Computed values

Calculations on NbSe2S in P21/m, monoclinic with r2SCAN+rVV10 yield a Drude plasma frequency of 4.78 eV, an rms electron group velocity at EF of 7.78 ×10⁵ m/s, a ρ0λ product of 19.6 ×10⁻¹⁶ Ω m², a lowest plasma frequency ωp of 1.65 eV, a max. plasma freq. of 7.28 eV and a ρλ product along the best axis of 11.3 ×10⁻¹⁶ Ω m².

With r²SCAN, we obtain for Mg2TiPd3 in Cmmm a Drude plasma frequency of 4.50 eV, an rms electron group velocity at EF of 4.44 ×10⁵ m/s, a ρ0λ product of 11.4 ×10⁻¹⁶ Ω m², a lowest plasma frequency ωp of 4.24 eV, a max. plasma freq. of 4.63 eV and a ρλ product along the best axis of 10.6 ×10⁻¹⁶ Ω m².

With r²SCAN, we obtain for La3Pt2Au4 in C2/m a Drude plasma frequency of 3.59 eV, an rms electron group velocity at EF of 4.73 ×10⁵ m/s, a ρ0λ product of 19.4 ×10⁻¹⁶ Ω m², a lowest plasma frequency ωp of 3.07 eV, a max. plasma freq. of 4.03 eV and a ρλ product along the best axis of 15.5 ×10⁻¹⁶ Ω m².

With r²SCAN, we obtain for La2Pt2In in P4/mbm, tetragonal a Drude plasma frequency of 3.79 eV, an rms electron group velocity at EF of 4.55 ×10⁵ m/s, a ρ0λ product of 16.9 ×10⁻¹⁶ Ω m², a lowest plasma frequency ωp of 3.63 eV, a max. plasma freq. of 4.09 eV and a ρλ product along the best axis of 16.0 ×10⁻¹⁶ Ω m².